DFT results

According to r²SCAN ΔSCF, a Ga atom (with a share of the trapped electrons; neighbours O at 1.91, 1.93 and 2.00 Å; nearest metal Zn at 2.47 Å; 1.42 Å from the defect) at an O vacancy (charge 0; the missing O was bonded to 1 Ga and 3 Zn; nearest metals Ga at 1.4 Å, Zn at 2.0 Å, Zn at 2.4 Å, Zn at 2.5 Å and Ga at 3.4 Å) in amorphous Ga-Zn oxide (Ga:Zn = 1:2) (remark: not checked against measurements; a learned potential made the glass; includes a lasting rearrangement of the glass) has an EB(Ga 2p) − ⟨EB(Ga 2p, defect-free film)⟩ of -0.66 eV.